DFT results

## a regular Si-Si bond with added F near the interface of SiO2 on Si(001), 0.2 Å into the amorphous SiO2 from interface 2
TASK results
remark: one site in one model; the passivant doesn't stay bonded at the defect; the same calculation in HSE06 missed its lab check
(+1/-1) charge transition level above the Si VBM: 0.43 eV

## an O vacancy near the interface of HfSiO4 on Si(001), 5.7 Å into the amorphous HfSiO4 from interface 2, the lower (001) face of Si against HfSiO4, at a site bonded to 2 Si
HISS results
remark: one site in one model; one charge is only metastable; the same calculation in HSE06 missed its lab check
(+1/0) charge transition level above the Si VBM: -0.70 eV